Crystal	Case	Method	Remark	Mean ICOHP of the intact back bonds to Ge before the modification (surface Ge bonded to 1 Cl of the added atoms) [eV]	Mean ICOHP of the intact back bonds to Ge after the modification (surface Ge bonded to 1 Cl of the added atoms) [eV]
Ge(100)-p(2×2) + 9.4 Cl/nm², adsorbed on the bare buckled-dimer surface	A = 1.28 nm² per surface cell	r2SCAN+rVV10	a rebuilt layer, which a real surface needn't reach; from a provisional projection	-4.99	-4.96